{"compound": "baddeleyite-type hafnium oxide", "system": "defect pair of Sn incorporated on the Hf sublattice and Sn incorporated on the Hf sublattice (SnHf–SnHf), charge -1, spin 1/2, about C1 symmetry, nucleus: Sn with 6 O at 2.06 to 2.43 Å, part of the defect and with the most spin", "method": "HSE06", "remark": "this charge is never the stable one; the isotropic part lacks core polarization", "isotropic ¹¹⁹Sn hyperfine coupling constant A_iso [MHz]": -24936, "axial component b of the tin-119 hyperfine tensor (A∥ = A_iso + 2b) [MHz]": -78.3}
{"compound": "silicon (Si)", "system": "defect pair of Sn at a substitutional site and a Cr interstitial defect (Sn_{Si}–Cr_{i}), charge +1, spin 5/2, about C2v symmetry, nucleus: Sn with 4 Si at 2.52 to 2.61 Å and 1 Cr at 2.84 Å, part of the defect, 2.84 Å from the atom with the most spin", "method": "PBEsol on HSE06 geometries", "remark": "the isotropic part lacks core polarization", "isotropic ¹¹⁹Sn hyperfine coupling constant A_iso [MHz]": 19.9, "axial component b of the tin-119 hyperfine tensor (A∥ = A_iso + 2b) [MHz]": -17.1}
{"compound": "rutile tin dioxide", "system": "defect pair of In incorporated on the Sn sublattice and Sb incorporated on the Sn sublattice (InSn–SbSn), charge +1, spin 1/2, about Cs symmetry, nucleus: Sn with 6 O at 2.05 to 2.08 Å, 4.77 Å from the atom with the most spin, mean of 2 alike", "method": "r²SCAN on HSE06 geometries", "remark": "the isotropic part lacks core polarization", "isotropic ¹¹⁹Sn hyperfine coupling constant A_iso [MHz]": 28.7, "axial component b of the tin-119 hyperfine tensor (A∥ = A_iso + 2b) [MHz]": -0.40}
{"compound": "zinc-blende GaP", "space_group": "F-43m", "system": "Sn on P's site, charge 0, spin 1/2, about C1 symmetry, nucleus: Sn with 4 Ga at 2.52 to 2.66 Å, part of the defect and with the most spin", "method": "r²SCAN on HSE06 geometries", "remark": "the isotropic part lacks core polarization", "isotropic ¹¹⁹Sn hyperfine coupling constant A_iso [MHz]": 392, "axial component b of the tin-119 hyperfine tensor (A∥ = A_iso + 2b) [MHz]": -296}
{"compound": "gallium nitride (GaN)", "system": "defect pair of Sn incorporated on the Ga sublattice and a Ga vacancy (SnGa–VGa), charge +1, spin 3/2, about Cs symmetry, nucleus: Sn with 4 N at 1.99 to 2.08 Å, part of the defect, 4.67 Å from the atom with the most spin", "method": "PBEsol on HSE06 geometries", "remark": "the ground state is unsure; the isotropic part lacks core polarization", "isotropic ¹¹⁹Sn hyperfine coupling constant A_iso [MHz]": 31.0, "axial component b of the tin-119 hyperfine tensor (A∥ = A_iso + 2b) [MHz]": 0.61}
{"compound": "α-quartz silica", "space_group": "P3_221", "system": "defect pair of Sn incorporated on the Si sublattice and a Na interstitial defect (Sn_{Si}–Na_{i}), charge 0, spin 1/2, about C1 symmetry, nucleus: Sn with 4 O at 1.99 to 2.05 Å, part of the defect and with the most spin", "method": "PBEsol on HSE06 geometries", "remark": "the isotropic part lacks core polarization", "isotropic ¹¹⁹Sn hyperfine coupling constant A_iso [MHz]": -13635, "axial component b of the tin-119 hyperfine tensor (A∥ = A_iso + 2b) [MHz]": -190}